Simulation summary

Q: What does PBEsol ΔSCF on r2SCAN+rVV10 geometries give for an F atom (bonded to C of the surface) of reacted ClF3 (split into CH3Cl (with CH3 from the slab, with no bond to the surface), CH3F (with CH3 from the slab, with no bond to the surface) and 2 × F (on Si)) on trimethylsilylated α-cristobalite SiO2(101) (2.4 OSiMe3/nm², 2.4 OH/nm²) (coverage 0.61 per nm²) (remark: its lab check passed, but had no case like this; one of several forms of this termination; other products may be lower)?
A: The F 1s XPS binding energy referred to the vacuum level of the surface before adsorption and calibrated to a single measured peak is 691.64 eV.

Task: estimate the r2SCAN with semicore states result for an O atom (bonded to 3 In and 1 Zn at 2.00 to 2.36 Å) in amorphous In-Ga-Zn oxide (In:Ga:Zn = 2:3:1) (defect-free, quenched sample 1) (remark: such values missed their lab check; a learned potential made the glass).
Answer: ¹⁷O quadrupole coupling constant (C_Q) -1.97 MHz

Q: What does ωB97M-V/SMD//B3LYP-D4 give for Ge(SiH3)2(OH)–H in an aqueous environment (before any attack on the bond shown by the dash)?
A: The WBI of the Ge–H bond to the leaving group is 0.95, the IAO atomic charge at the Ge centre is 0.50 e, the IAO charge q(H) of the leaving atom is -0.08 e, the HOMO level is -9.269 eV and the orbital energy of the possibly diffuse LUMO is 0.856 eV.

Task: estimate the r2SCAN result for a F–vacancy defect pair (F_C–v_C) in 4H-SiC (4H polytype, charge -1, on the C site with 4 Si at 1.89 Å).
Answer: Bader charge of one Si atom 1.0 Å from the defect center 1.22 e, mean Bader charge on 2 C atoms at 2.3 Å from the defect centre -2.55 e, Bader charge of one Si atom 2.5 Å from the defect center 2.11 e, average Bader charge of 2 Si atoms 2.6 Å from the defect center (lower-valued of 2 types at that distance) 1.81 e, Bader charge of one Si atom 2.6 Å from the defect center (higher value of the 2 types at that distance) 2.05 e and Bader charge of one C atom 3.1 Å from the defect center -2.77 e

Task: estimate the B2GP-PLYP-D3(BJ)//ωB97X-D3(BJ) result for the reaction CFClBrI(g) + e⁻ → CFClBr⁺(g) + I⁻(g) + e⁻ (remark: not checked against measurements).
Answer: Eth (thermochemical, 0 K) 6.98 eV

Task: estimate the r2SCAN result for WC (P-6m2) (WC-type structure, in tension along [2-1-10], other stresses relaxed).
Answer: deformation energy ΔE at 15% strain in tension 329.5 meV per atom, deformation energy ΔE at 17.5% strain in tension 423.1 meV per atom, deformation energy ΔE at 20% strain in tension 521.1 meV per atom, deformation energy ΔE at 22.5% strain in tension 621.5 meV per atom, deformation energy ΔE at 25% strain in tension 721.9 meV per atom and deformation energy ΔE at 27.5% strain in tension 820.2 meV per atom

Q: What does HSE06 give for As on the N site (As_N) in β-Si3N4 (on the N site with 3 Si neighbours at a mean 1.73 Å, net spin 0 μB at charge +2 and 1 μB at charge +1) (remark: one charge is never the lowest (negative U))?
A: The E(+/2+) - E_VBM is 1.69 eV and the E_CBM - E(+/2+) is 4.07 eV.

Q: What does HSE06 give for the N interstitial (N_i) in Si (in its lowest form at each charge)?
A: The ΔV_rel (q = +1, EF = EV) is 6.0 Å³, the ΔV_rel (q = +1, EF = EC) is 3.2 Å³, the min. slope of formation energy vs. (001) biaxial tensile strain across orientational variants of the defect, q = +1, EF = VBM is -132 meV/%, the max. slope of formation energy vs. (001) biaxial tensile strain across orientational variants of the defect, q = +1, EF = VBM is 125 meV/%, the strain derivative of the defect formation energy for uniaxial stress along [110] (tensile strain positive), charge state +1, EF at the VBM, minimum over defect orientations is -62 meV/% and the formation energy change per unit tensile strain under [110] uniaxial stress, highest value over orientations, q = +1, EF at the valence band maximum is 135 meV/%.